Simulation summary

When CaCoInSiV4 (C2/m) is calculated with r²SCAN, the net magnetic moment is 0.0 μB/atom.

We ran r2SCAN+U on F3Fe3O5Ti (Pm) and found that its formation energy is -2.4 eV/atom.

When MnO3Sc (Cc) is calculated with r2SCAN+U, the volume is 11 Å³/atom.

When Au2CoPb8Pd6Zr8 (103) (P-42m) is calculated with GGA-PBEsol, the surface energy is 1.4 J/m2.

We ran HSE on Cs3NiO2 (P4_2/mnm) and found that its calculated least direct gap is 2.47 eV.

We ran r2SCAN+rVV10 on As3SbTh3 (P2_13) and found that its formation energy is -1.4 eV/atom.

We ran r²SCAN on Ca3Fe4Ru2Si6 (C2/m) and found that its density is 4.83 g/cm³, its cohesive energy is 4.83 eV/atom and its states at Fermi level is 0.515 per eV per atom.

We ran r²SCAN on CrFeHKO9V2 (P2_1/m) and found that its bulk modulus is 68 GPa.

We ran r2SCAN+U on Fe2Mg3Mo4NiO16Sc2 (P2/m) and found that its volume is 12 Å³/atom.

When Ir2O7Sn (Pm) is calculated with r2SCAN+rVV10, the density is 8.89 g/cm³, the energy above competing phases is 35 meV/atom, the cohesive energy is 5.01 eV/atom and the states at Fermi level is 0.27 per eV per atom.

We ran r²SCAN on Ni2Be3B (P63/mmc) and found that its net magnetic moment is 0.0 μB/atom.

When Al2Ge2SeTe (R3m) is calculated with r2SCAN+rVV10, the net magnetic moment is 0.0 μB/atom.

When MoO5Zn2 (Ama2) is calculated with r²SCAN, the volume is 12 Å³/atom.

We ran r²SCAN on FeNi7 (P-6m2) and found that its volume is 11 Å³/atom.

When Fe4Si5V2 (Ibam) (double counting: fixed, kelvin: 600) is calculated with PBEsol+DMFT at 600 K with a fixed double counting, the magnetic ions' share of the states at the poorer edge of the gap by DMFT, taken as 0 if there is no gap or a wide band sets it is 0.00 %.

When Mn2S3V (Cmcm) is calculated with r2SCAN+rVV10, the net magnetic moment is 0.0 μB/atom.